Computed values

Our DFT code (r²SCAN) gives GaAs:Be ([Be] = 10^19.6 cm⁻³, growth temperature 900 °C, anion share 0.58) a log₁₀(p/cm⁻³) of 19.60, an acceptor transition level relative to the VBM of 0.0202 eV, a decimal logarithm of the solubility in atoms per cubic centimetre of 20.79 and a supersaturation Δμ of -0.689 eV.
Our DFT code (r²SCAN) predicts that ZnTe with 15% CdTe, doped with 10^19.35 cm⁻³ P, grown at 1000 °C with anion share 0 has a log₁₀(p/cm⁻³) of 19.35 and a supersaturation Δμ of -0.514 eV.
VASP (PBEsol with hybrid band edges) predicts that WSe2:Ta ([Ta] = 10^17.1 cm⁻³, growth temperature 1100 °C, anion share 0.3) has a log₁₀(p/cm⁻³) of 16.66, an acceptor transition level relative to the VBM of 0.158 eV, a decimal logarithm of the solubility in atoms per cubic centimetre of 20.84 and a supersaturation Δμ of -1.65 eV.
HSE (25% exact exchange in Si, 33% in Ge) defect energies with mass action predicts that 10^20.11 cm⁻³ Ga-doped Ge–5 at.% Si grown at a temperature of 650 °C has a log₁₀(p/cm⁻³) of 20.11 and a supersaturation Δμ of -0.215 eV.
VASP (PBEsol with hybrid band edges) gives ZnTe:As ([As] = 10^17.45 cm⁻³, growth temperature 700 °C, anion share 0.47) a log₁₀(p/cm⁻³) of 17.36, an acceptor transition level relative to the VBM of 0.0495 eV, a log₁₀ of the concentration of compensating charges in cm⁻³ of 13.26 and a supersaturation Δμ of -0.411 eV.
HSE06 defect energies with mass action gives MoS2–WS2 alloy (5% WS2) doped with Ta to 10^20.6 cm⁻³, grown at 900 °C, anion share 0.85 and a hydrogen partial pressure of 10^−4 bar, with a post-growth anneal at 675 °C (remark: hydrogen from H2 or its compound with the anion, whichever gives it the lower chemical potential) a log₁₀(p/cm⁻³) of 20.60, a decimal logarithm of the solubility in atoms per cubic centimetre of 20.64 and a supersaturation Δμ of -0.0267 eV.
VASP (PBEsol with hybrid band edges) predicts that SnS:K ([K] = 10^16.3 cm⁻³, growth temperature 300 °C, anion share 0.7) has a log₁₀(p/cm⁻³) of 17.72, an acceptor transition level relative to the VBM of 0.00140 eV, a decimal logarithm of the solubility in atoms per cubic centimetre of 19.15 and a supersaturation Δμ of -0.491 eV.
VASP (PBEsol) predicts that ZnSe doped to 10^18 cm⁻³ with nitrogen, grown at 800 °C in 10^0 bar of hydrogen with the anion chemical potential a fraction 0 of the way from the anion-poor to the anion-rich limit, and subsequently annealed at 800 °C has a log₁₀(p/cm⁻³) of 17.76, an acceptor transition level relative to the VBM of 0.0820 eV and a supersaturation Δμ of -0.280 eV.
VASP (PBEsol) predicts that GaP, doped with 10^17 cm⁻³ Be, grown at 900 °C with anion share 0.5 and 10^0 bar of hydrogen has a log₁₀(p/cm⁻³) of 16.98, an acceptor transition level relative to the VBM of 0.0392 eV, a log₁₀ of the concentration of compensating charges in cm⁻³ of 13.11 and a supersaturation Δμ of -1.27 eV.
VASP (PBEsol with hybrid band edges) predicts that GaAs:Cd ([Cd] = 10^17.3 cm⁻³, growth temperature 1000 °C, anion share 0) has a log₁₀(p/cm⁻³) of 17.33, an acceptor transition level relative to the VBM of 0.0272 eV and a supersaturation Δμ of -0.533 eV.
Our DFT code (r²SCAN) gives ZnSe with 7% ZnS, doped with 10^16.35 cm⁻³ N, grown at 1000 °C with anion share 0.18 a log₁₀(p/cm⁻³) of 16.36 and a supersaturation Δμ of -0.897 eV.
Our DFT code (r²SCAN) gives GaSe:Zn ([Zn] = 10^17.5 cm⁻³, growth temperature 700 °C, anion share 1) a log₁₀(p/cm⁻³) of 16.94, an acceptor transition level relative to the VBM of 0.149 eV, a log₁₀ of the concentration of compensating charges in cm⁻³ of 12.74 and a supersaturation Δμ of -0.0812 eV.
HSE (33% exact exchange) defect energies in mass action predicts that CuI:Zn ([Zn] = 10^18.5 cm⁻³, growth temperature 350 °C, anion share 0.6) has a log₁₀(p/cm⁻³) of 19.44.
Our DFT code (r²SCAN) gives CdTe:As ([As] = 10^17.6 cm⁻³, growth temperature 500 °C, anion share 0.1) a log₁₀(p/cm⁻³) of 17.50, an acceptor transition level relative to the VBM of 0.0518 eV, a decimal logarithm of the solubility in atoms per cubic centimetre of 18.96 and a supersaturation Δμ of -0.419 eV.
VASP (PBEsol with hybrid band edges) predicts that Be/Te-codoped GaAs (30% AlAs, N_Be = 10^19.8 cm⁻³, N_Te = 10^19.45 cm⁻³, T_growth = 900 °C, anion share = 0.6) has a log₁₀(p/cm⁻³) of 19.38, a decimal logarithm of the solubility in atoms per cubic centimetre of 20.21 and a supersaturation Δμ of -0.155 eV.
VASP (PBEsol) predicts that lithium-doped ZnTe (10^19.1 cm⁻³) codoped with sulfur (10^19.5 cm⁻³) and grown at T = 1000 °C with anion share 1 has a log₁₀(p/cm⁻³) of 19.58, an acceptor transition level relative to the VBM of 0.0447 eV, a log₁₀ of the concentration of compensating charges in cm⁻³ of 16.42 and a supersaturation Δμ of -0.322 eV.
Our DFT code (r²SCAN) gives AlSb, doped with 10^17.6 cm⁻³ Mg, grown at 680 °C with anion share 0.3 and 10^−1 bar of hydrogen, annealed at 450 °C a log₁₀(p/cm⁻³) of 17.53 and a supersaturation Δμ of -0.651 eV.
HSE (33% exact exchange) defect energies in mass action predicts that sodium-doped SnSe (10^18.63 cm⁻³) codoped with lead (10^19.4 cm⁻³) and grown at T = 290 °C with anion share 1 has a log₁₀(p/cm⁻³) of 18.63, a log₁₀ of the concentration of compensating charges in cm⁻³ of 12.77 and a supersaturation Δμ of -0.0169 eV.
HSE (33% exact exchange) defect energies in mass action gives GaAs:Mg ([Mg] = 10^17.2 cm⁻³, growth temperature 520 °C, anion share 0.6) a log₁₀(p/cm⁻³) of 17.17 and a supersaturation Δμ of -0.171 eV.
VASP (PBEsol) predicts that Ga-doped Ge (10^19.92 cm⁻³) grown at 900 °C has a log₁₀(p/cm⁻³) of 19.92, a decimal logarithm of the solubility in atoms per cubic centimetre of 20.96 and a supersaturation Δμ of -0.765 eV.
Our DFT code (r²SCAN) predicts that CdTe:P ([P] = 10^17.75 cm⁻³, growth temperature 1000 °C, anion share 0.2) has a log₁₀(p/cm⁻³) of 17.85, an acceptor transition level relative to the VBM of 0.0498 eV, a decimal logarithm of the solubility in atoms per cubic centimetre of 19.92 and a supersaturation Δμ of -0.987 eV.
Our DFT code (r²SCAN) gives GaSb, doped with 10^20.27 cm⁻³ Zn, grown at 700 °C with anion share 0.7 and 10^−1 bar of hydrogen, annealed at 450 °C a log₁₀(p/cm⁻³) of 20.27, a log₁₀ of the concentration of compensating charges in cm⁻³ of 15.24, a decimal logarithm of the solubility in atoms per cubic centimetre of 20.81 and a supersaturation Δμ of -0.439 eV.
VASP (PBEsol with hybrid band edges) predicts that WS2:Nb ([Nb] = 10^20.7 cm⁻³, growth temperature 700 °C, anion share 0.65) has a log₁₀(p/cm⁻³) of 20.70, a decimal logarithm of the solubility in atoms per cubic centimetre of 20.28 and a supersaturation Δμ of 0.407 eV.
VASP (PBEsol with hybrid band edges) gives GaP:Be ([Be] = 10^17.7 cm⁻³, growth temperature 1000 °C, anion share 0) a log₁₀(p/cm⁻³) of 17.64, a log₁₀ of the concentration of compensating charges in cm⁻³ of 13.79, a decimal logarithm of the solubility in atoms per cubic centimetre of 19.73 and a supersaturation Δμ of -0.774 eV.
Our DFT code (r²SCAN) gives 10^19.5 cm⁻³ Al-doped 4H-SiC from growth at 2000 °C and anion share 1 a log₁₀(p/cm⁻³) of 18.75, a log₁₀ of the concentration of compensating charges in cm⁻³ of 13.9, a decimal logarithm of the solubility in atoms per cubic centimetre of 20.47 and a supersaturation Δμ of -0.899 eV.
Our DFT code (r²SCAN) predicts that ZnTe, doped with 10^20.3 cm⁻³ Cu and 10^16 cm⁻³ Cl, grown at 1000 °C with anion share 1 has a log₁₀(p/cm⁻³) of 20.30, an acceptor transition level relative to the VBM of 0.0873 eV, a decimal logarithm of the solubility in atoms per cubic centimetre of 20.68 and a supersaturation Δμ of -0.236 eV.
VASP (PBEsol with hybrid band edges) gives GaP with 41% GaAs, doped with 10^19.8 cm⁻³ Be, grown at 800 °C with anion share 0.55 a log₁₀(p/cm⁻³) of 19.50, an acceptor transition level relative to the VBM of 0.0314 eV and a supersaturation Δμ of 0.0622 eV.
Our DFT code (r²SCAN) gives GaSb doped to 10^19.45 cm⁻³ with tin, grown at 700 °C in 10^−1 bar of hydrogen with the anion chemical potential a fraction 0 of the way from the anion-poor to the anion-rich limit, and subsequently annealed at 450 °C a log₁₀(p/cm⁻³) of 19.86, a log₁₀ of the concentration of compensating charges in cm⁻³ of 15.91, a decimal logarithm of the solubility in atoms per cubic centimetre of 20.53 and a supersaturation Δμ of -0.429 eV.
HSE (25% exact exchange in Si, 33% in Ge) defect energies with mass action predicts that B-doped Si (10^19.3 cm⁻³) grown at 1200 °C has a log₁₀(p/cm⁻³) of 19.30, a decimal logarithm of the solubility in atoms per cubic centimetre of 19.68 and a supersaturation Δμ of -0.172 eV.
Our DFT code (r²SCAN) gives Si, doped with 10^19.91 cm⁻³ Ga, grown at 760 °C with 10^−1 bar of hydrogen, annealed at 300 °C a log₁₀(p/cm⁻³) of 19.91, an acceptor transition level relative to the VBM of 0.0398 eV, a decimal logarithm of the solubility in atoms per cubic centimetre of 19.81 and a supersaturation Δμ of 0.0406 eV.
VASP (PBEsol with hybrid band edges) predicts that GaSb:Zn ([Zn] = 10^19 cm⁻³, growth temperature 700 °C, anion share 0) has a log₁₀(p/cm⁻³) of 19.23, an acceptor transition level relative to the VBM of 0.0107 eV and a supersaturation Δμ of -0.449 eV.
HSE (33% exact exchange) defect energies in mass action predicts that SnS grown at 200 °C with anion share 1, incorporating 35% SnSe and 10^18.62 sodium atoms per cm³ has a log₁₀(p/cm⁻³) of 18.62, a log₁₀ of the concentration of compensating charges in cm⁻³ of 12.07 and a supersaturation Δμ of 0.0644 eV.